Simulation summary

hexagonal ordered Si0.5Ge0.5 in P63/mmc, No. 194 by PBE => D_calc 4.571 g/cm³, average distance from each atom to its closest neighbor 2.636 Å, lattice constant a 3.781 Å, c-axis lattice parameter 5.909 Å, mean Si-site bond distance (CN = 6) 2.636 Å
orthorhombic TiPbCSn in Pmm2, No. 25 by PBEsol => D_calc 7.584 g/cm³, average distance from each atom to its closest neighbor 2.349 Å, lattice constant a 3.336 Å, length of lattice vector b 3.338 Å, c-axis lattice parameter 7.585 Å, mean Pb-site bond distance (CN = 2) 2.250 Å
LiI in Fm-3m by r²SCAN => D_calc 4.127 g/cm³, average distance from each atom to its closest neighbor 2.997 Å, lattice constant a 5.995 Å, mean I-site bond distance (CN = 6) 2.997 Å; vs measured: density = 4.06 g/cm³ (298 K), a = 6 Å (rock salt, X-ray diffraction)
tetragonal MgFeO2 in P4/mmm, No. 123 by PBE => D_calc 4.531 g/cm³, average distance from each atom to its closest neighbor 2.010 Å, lattice constant a 3.776 Å, c-axis lattice parameter 2.882 Å, mean Mg-site bond distance (CN = 8) 2.375 Å